First-principles data

RPBE//rev-vdW-DF2 gives the decomposition of surface-bound CCOH to surface-bound CCO and hydrogen adatom on Ru(101̄1) an activation energy from the adsorbed reactant of 1.15 eV.

r2SCAN+rVV10//rev-vdW-DF2 gives the reaction SiI(CH3)3* → Si(CH3)3* + I* on Mo(110) (remark: the same calculation in rev-vdW-DF2 missed its lab check) an activation energy from the adsorbed reactant of 0.13 eV and an apparent activation barrier, referenced to the gas-phase reactant of -1.12 eV.